- Heusler Co2MnSi (No. 225), keeping the Co2MnGa lattice: DFT (r2SCAN) C12 134.2 GPa, C44 139.7 GPa, maximum site-projected spin moment 3.156 μB, Poisson's ratio (Voigt–Reuss–Hill average) 0.252, speed of sound (longitudinal, polycrystalline) 6.761 km s⁻¹, aggregate shear-wave velocity V_S 3.892 km s⁻¹; vs experiment: unstrained Co2MnSi (Heusler, Fm-3m): ordered moment = 3.57 μB (for Mn)
- Nb2W5 (C2/m), +2% uniaxial strain along [100], other dimensions held: DFT (r2SCAN) average DOS within approximately ±0.2 eV of the Fermi level 0.416 states/eV per atom, strain energy per atom 8.355 meV atom⁻¹, axial stress under uniaxial loading (tensile positive) 7.752 GPa
- zinc-blende CdSe (No. 216), biaxially strained by +1.5% in the (111) plane: PBE+D4 computed lowest direct bandgap 0.446 eV; vs experiment: unstrained CdSe (zincblende, F-43m): band gap = 1.7 eV (300 K)
- ordered Ge0.8125Si0.1875 (No. 156): hybrid DFT (HSE06) computed lowest direct bandgap 0.751 eV
- ZrS2 (No. 186): LAK computed lowest direct bandgap 1.917 eV
- Pt7CoGeSn3 (No. 6): DFT (PBE) magnetization M 0.0 μB/atom
- Tm5NiPb3 (No. 193): DFT (PBE) a 9.068 Å, lattice parameter c 6.583 Å
- CaCdSi2O6 (C2/c): DFT (LDA) crystallographic density D_x 4.286 g/cc, average nearest-neighbor distance ⟨d_NN⟩ 1.738 Å, a 9.981 Å, cell parameter along the b axis 9.297 Å, lattice parameter c 5.211 Å, interaxial angle β in the conventional cell 102.4 deg